Calculated properties

Interstitial H complexed with a Sc dopant on an Al site in 2H-aluminum nitride (charge -1, atom: Sc with 1 H at 1.83 Å and 4 N at 2.07 to 2.12 Å, part of the defect) was studied in r²SCAN ΔSCF (remark: such values missed their lab check, which had only other elements), where its core-level Sc 2p binding-energy shift (relative to Sc on Al's site at charge 0) equals -0.90 eV, its initial-state part of the Sc 2p shift (relative to Sc on Al's site at charge 0) equals -0.82 eV and its final-state (screening) part of the Sc 2p shift (relative to Sc on Al's site at charge 0) equals -0.08 eV.
An O vacancy complexed with a F dopant on an O site in cubic scandium oxide [Ia-3] (charge +1, atom: Sc with 4 O at 2.03 to 2.15 Å and 1 F at 2.27 Å, 2.0 Å from the defect) was studied in HSE06 ΔSCF on r²SCAN geometries (remark: such values missed their lab check, which had only other elements), where its core-level Sc 2p binding-energy shift (relative to the same site in the perfect crystal) equals -0.73 eV and its core-level Sc 2p binding-energy shift (relative to the mean over Sc's sites in the perfect crystal) equals -0.76 eV.
An Y dopant on a Hf site complexed with a Sc dopant on a Hf site in ordered Hf0.5Zr0.5O2 [Pc] (polar orthorhombic phase, Hf and Zr in alternate (001) planes, charge 0, atom: Sc with 7 O at 2.09 to 2.44 Å, part of the defect) was studied in r²SCAN ΔSCF (remark: such values missed their lab check, which had only other elements), where its core-level Sc 2p binding-energy shift (relative to Sc on Hf's site at charge -1) equals 0.09 eV, its initial-state part of the Sc 2p shift (relative to Sc on Hf's site at charge -1) equals 0.05 eV and its final-state (screening) part of the Sc 2p shift (relative to Sc on Hf's site at charge -1) equals 0.04 eV.